First-principles data

Calculations on the TS of the ligand exchange HfI4(g) + SiH(CH3)3(g) → HfHI3(g) + SiI(CH3)3(g) (singlet path) with ωB97X-D3(BJ) yield a Si···I separation in the nascent bond of 2.68 Å and a Mayer bond order (MBO) of the Si–I bond being formed of 0.67.